Calculated properties

Calculations on Zr2P (P4/nmm) with r2SCAN+SOC yield a density of states within about 0.4 eV of the Fermi energy of 0.545 states/eV per atom.

With r²SCAN, we obtain for ZrMo<sub>2</sub>N<sub>3</sub> (zirconium molybdenum nitride) (P4/nmm) a density of states within about 0.4 eV of the Fermi energy of 0.517 states/eV per atom.